{"formula": "rhombohedral calcium tungsten molybdenum oxide Ca₆WMoO₁₂", "sg": "R3̄", "xc": "r²SCAN", "net spin moment [μB/atom]": 0.0}
{"formula": "trigonal GaAsO₃", "sg": "P3̄1c", "xc": "r²SCAN+rVV10", "net spin moment [μB/atom]": 0.0}